Simulation summary

formula	space group	case	functional	remark	result
ordered K1.5Na0.5N2Cl	#8	-	DFT-PBEsol	-	volume per atom 21.4 A^3/atom
Ni3In2Bi	P-6m2	-	optB88-vdW	doubtful	electronic density of states near the Fermi level (within about 0.2 eV) 0.491 states/eV per atom
Ba10CaLa	#139	biaxially strained by +2% in the (100) plane, cell otherwise fixed	DFT-PBEsol	-	electronic density of states near the Fermi level (within about 0.4 eV) 1.560 states/eV per atom; ΔE vs. the undeformed cell 3.550 meV/atom; avg. in-plane stress (+ = tension) 0.498 GPa
Sr4Zn	I4/m	-	DFT-HSE06	-	wavenumber of the lowest-lying optical phonon at the Brillouin zone centre (negative if imaginary) 46.11 cm-1
TiTa2Si6	C222	-	PET-MAD-S 1.6 (machine-learned potential)	-	heat of formation -0.49 eV atom⁻¹
LaIrZn	#187	-	DFT-HSE06	doubtful	avg. Fermi velocity v_F 4.607 10⁵ m/s
TaCo2P2	#164	cell parameters taken from ZrCo2P2	DFT-PBEsol	-	electronic density of states near the Fermi level (within about 0.2 eV) 0.568 states/eV per atom; free-carrier plasma energy averaged over all directions 3.926 eV; free-carrier plasma energy in the ab plane 3.688 eV; Drude plasma frequency for light polarized along c 4.364 eV; orientation-averaged ρλ product 13.21 10⁻¹⁶ Ω m²; ρλ perpendicular to the c-axis 14.38 10⁻¹⁶ Ω m²
Ba2IrO4	I4/mmm	+1% biaxial strain in the (110) plane, other dimensions held	PET-MAD-S 1.6 (machine-learned potential)	without LO-TO splitting	top zone-centre optical mode 535 cm-1